We ran DFT-r2SCAN on BaPtPb (P213) and found that its heat of formation is -0.77 eV atom⁻¹.
When Zn3SeTe2 (C222) (+1.5% biaxial strain in the (001) plane) is calculated with HLE17, the mh* (harmonic average over directions) is 0.311 mₑ.
When Na2SnCl4 (Cmmm) is calculated with DFT-PBEsol, the mh* (harmonic average over directions) is 1.826 mₑ, the Hill shear modulus is 8.69 GPa, the E_Hill is 21.92 GPa, the Poisson's ratio (Voigt–Reuss–Hill average) is 0.262 and the longitudinal acoustic velocity (polycrystalline average) is 3.125 km s⁻¹.
We ran DFT-PBEsol on ZnSiO₃ (zinc metasilicate) (No. 161) and found that its heat of formation is -2.18 eV atom⁻¹. In experiments on ZnSiO3 (phase not stated), the formation enthalpy is -294.6 kcal/mol, or -2.555 eV/atom (298 K).
When Ni₃PtBa₂ (No. 166) (-1% strain applied along the [0001] axis) is calculated with DFT-r2SCAN, the length of lattice vector a is 5.471 Å, the c-axis length is 12.98 Å, the density is 9.565 g/cm³, the average nearest-neighbor distance is 2.823 Å, the minimum first-shell distance around Ba is 3.112 Å and the longest Ba bond length in the first coordination shell is 3.325 Å.
We ran DFT-PBEsol on In₂NaAgTe₄ (No. 121) (remark: doubtful: the gap is so narrow that the bands may be inverted) and found that its CBM effective mass is 0.05 mₑ.
We ran DFT (LDA) on ordered Ti₀.₈Zr₀.₂S₂ (No. 164) and found that its D(E) averaged from about 0.4 eV below to about 0.4 eV above EF is 0.261 states/eV per atom.
We ran MACE-MPA-0 (machine-learned potential) on In₄Fe₄Co₄Zr₃Hf (No. 215) and found that its heat of formation is -0.13 eV atom⁻¹.
We ran DFT-PBEsol on Li2NbVTe4 (P-6m2) and found that its incompressibility is 55 GPa.
We ran DFT-PBEsol on Au3TaSe4 (Imm2) and found that its ΔE relative to the P4̄3m configuration is 147.2 meV atom⁻¹.
When SnPbMgTe₃ (No. 156) is calculated with DFT (LDA), the V/N is 29.2 Å3/atom.
We ran r2SCAN+D3(BJ) on C₅H₄I₂OS₂ (No. 15) and found that its CBM effective mass is 1.02 mₑ.
When CsKTeF6 (P312) (+1.2% shear strain between [0001] and [11-20]) is calculated with DFT-HSE06, the calculated band gap Eg is 5.37 eV.
We ran PET-OMat-S (machine-learned potential) on W₃Ti₂Ta₃ (No. 71) and found that its Hill shear modulus is 48.46 GPa, its E_Hill is 134.0 GPa, its Poisson's ratio (Voigt–Reuss–Hill average) is 0.383, its longitudinal acoustic velocity (polycrystalline average) is 4.196 km s⁻¹, its polycrystalline transverse sound velocity is 1.829 km s⁻¹ and its θD^el is 238.9 K.
When LiRb₂NF₆ (No. 225) is calculated with MS2, the calculated band gap Eg is 3.02 eV.
We ran PET-OMat-S (machine-learned potential) on FePd2 (Pnma) and found that its incompressibility is 147 GPa.
When Ga₅P₂AsSb₂ (No. 119) (at the lattice parameters of In₅P₂AsSb₂) is calculated with PET-OMAD-S+D3(BJ) (machine-learned potential), the incompressibility is 22 GPa.
We ran BLYP on Os2PO5 (I41/amd) (-1% uniaxial strain along [001]) and found that its calculated band gap Eg is 0.00 eV.
When Mn₆PdFe₂ (No. 12) (+1.6% (001) biaxial strain) is calculated with PBEsol+DMFT (remark: not the ground state), the largest persistent d-electron local moment in the paramagnet is 1.938 Bohr magnetons, the max. d-shell μ_inst is 2.730 Bohr magnetons and the mass enhancement factor is 2.794.
We ran DFT (LDA) on HgCd₄S₄Te (No. 44) (remark: doubtful: it includes the strain energy of another functional's geometry) and found that its heat of formation is -0.49 eV atom⁻¹.
When ZnCs₂Si (No. 63) (-2% (001) biaxial strain) is calculated with DFT-HSE06, the calculated lowest direct bandgap is 1.035 eV, the mh* (harmonic average over directions) is 0.611 mₑ, the ΔE vs. the undeformed cell is 2.471 meV atom⁻¹ and the ⟨σ∥⟩ (tension positive) is -0.533 GPa.
We ran DFT-r2SCAN on ReMoNb₂S₈ (No. 156) and found that its D(E) averaged from about 0.4 eV below to about 0.4 eV above EF is 0.358 states/eV per atom, its near-EF spin polarization is -12.14 % and its largest on-site spin moment is 0.508 Bohr magnetons.
We ran HSEsol on ordered WTe₁.₇₅S₀.₂₅ (No. 6) (-0.75% (001) biaxial strain) and found that its D(E) averaged from about 0.4 eV below to about 0.4 eV above EF is 0.137 states/eV per atom.
When Zn₂MnSrBaAs₂O₂ (No. 107) (+1% (001) biaxial strain) is calculated with DFT-r2SCAN, the strain perpendicular to the (001) plane is -0.860 %.
When Ti2V2C3N (R-3m) is calculated with optB88-vdW, the D(E) averaged from about 0.2 eV below to about 0.2 eV above EF is 0.471 states/eV per atom.
We ran DFT (LDA) on CuPt₅Co₄ (No. 123) (+3% (001) biaxial strain) and found that its D(E) averaged from about 0.2 eV below to about 0.2 eV above EF is 1.146 states/eV per atom, its near-EF spin polarization is -59.21 %, its largest on-site spin moment is 1.890 Bohr magnetons, its magnetocrystalline anisotropy per atom (positive favours an easy axis over an easy plane) is 0.308 meV atom⁻¹, its volumetric magnetocrystalline anisotropy Kmc (positive for easy axis, negative for easy plane) is 3.810 MJ/m³ and its atomic orbital magnetic moment (most magnetic element) is 0.082 Bohr magnetons.
We ran LDA (VWN) on LuVNO (P4/mmm) and found that its largest on-site spin moment is 2.013 Bohr magnetons.
When Bi₂Mg₄O (No. 139) is calculated with SevenNet-0 (machine-learned potential), the Hill shear modulus is 11.75 GPa, the E_Hill is 32.56 GPa, the C11 is 78.06 GPa, the C12 is 32.54 GPa, the C13 is 34.41 GPa and the C33 is 67.78 GPa.
We ran r2SCAN+D4 on C₆H₁₄N₂Te₁₀ (No. 2) and found that its CBM effective mass is 0.51 mₑ.
We ran DFT-PBEsol on Pd₅PtAs (No. 123) ((001) in-plane biaxial strain of +1.5%, no out-of-plane cell relaxation) and found that its calculated band gap Eg is 0.00 eV.
We ran DFT-PBEsol on Ga₂PtFe (No. 123) and found that its V/N is 13.2 Å3/atom.
When Ga₄V₅ (No. 139) (+1.5% (001) biaxial strain) is calculated with DFT-r2SCAN, the D(E) averaged from about 0.2 eV below to about 0.2 eV above EF is 0.487 states/eV per atom, the ΔE vs. the undeformed cell is 3.291 meV atom⁻¹ and the ⟨σ∥⟩ (tension positive) is 2.526 GPa.